RbIn2NpBr6 (R3) / r2SCAN+U / magnetisation μ_0M 0.11 T
TaMn4Ru (F-43m) / r²SCAN / magnetisation μ_0M 0.16 T / spin polarization at the Fermi level 10 %
Eu2SiO3Cl2 (I4/m) / r²SCAN / magnetisation μ_0M 1.11 T
La3AmO7 (Cmcm) / r²SCAN / magnetisation μ_0M 0.26 T